DFT results

Crystal & Space group & Case & Theory & Volume per atom [Å^3/atom] \\
\hline
Ru5Pt & P-6m2 & +1.5% biaxial strain in the (0001) plane & PET-OMAD-S (machine-learned potential) & 13.9 \\
SnCuInAg & Pm, no. 6 & under 3 GPa & PET-MAD-S 1.6 (machine-learned potential) & 19.1 \\
LuZn3PAs2 & P-6m2 & +1% uniaxial strain along [0001] & LDA & 23.8 \\
AlCu$_{2}$Ti$_{3}$ & Pmmn, no. 59 & under uniaxial strain of +1.6% in the [010] direction & r2SCAN & 15.0 \\
Ba2CaHf3O9 & P-3m1 & - & r2SCAN & 14.3 \\
ordered WS$_{1.75}$Se$_{0.25}$ & P3m1, no. 156 & +2.4% equibiaxial strain in (0001) & PBE+D3(BJ) & 18.4 \\
ordered Hf$_{0.25}$Zr$_{0.75}$Se$_{2}$ & P$\bar{4}$m2, no. 115 & under 1.5 GPa & PET-MAD-S 1.6 (machine-learned potential) & 24.0 \\
ordered InSe$_{0.75}$S$_{0.25}$ & P3m1, no. 156 & +2.4% equibiaxial strain in (0001) & PET-OMat-S+D3(BJ) (machine-learned potential) & 29.4 \\